According to r2SCAN+rVV10, Ni1 Se1 Te1 [P3m1, #156] has a width of the photon-energy range with hyperbolic dispersion of 0.00 eV and an average interband ε₂ between 800 and 2500 nm of 41.
At the r²SCAN level, Ag5 Au3 S4 [P1, #1] shows a bulk modulus B of 50 GPa.
According to r2SCAN+U, Ca3 Mn3 O24 Sr5 Ti5 [P1, #1] has an electron effective mass of 0.56 m0.
According to r²SCAN, Cu3 Ga4 In1 La2 [P-4m2, #115] has an imaginary part of the interband dielectric function at 0.5 eV of 62, an imaginary part of the interband dielectric function at 0.75 eV of 31, an imaginary part of the interband dielectric function at 1 eV of 25, an imaginary part of the interband dielectric function at 1.25 eV of 21, an imaginary part of the interband dielectric function at 1.5 eV of 17 and an imaginary part of the interband dielectric function at 2 eV of 17.